First-principles data

At the r2SCAN level, Lu2Mo4O15 (P21/c) shows an elastic stiffness C46 of -6.3 GPa. At the r2SCAN level, eta-uranium trioxide shows an elastic stiffness C44 of 34.8 GPa, an elastic stiffness C55 of 47.4 GPa and an elastic stiffness C66 of 97.1 GPa. At the r²SCAN+U level, orthorhombic Cs3MnO4 (Imm2, #44) shows an elastic stiffness C11 of 42.5 GPa, an elastic stiffness C12 of 20.4 GPa, an elastic stiffness C13 of 12.3 GPa, an elastic stiffness C22 of 43.0 GPa, an elastic stiffness C23 of 18.9 GPa and an elastic stiffness C33 of 47.3 GPa. According to r2SCAN, triclinic Ti5Ta2Nb2 (P-1, #2) has an elastic stiffness C45 of 1.3 GPa, an elastic stiffness C46 of 2.1 GPa and an elastic stiffness C56 of 0.4 GPa.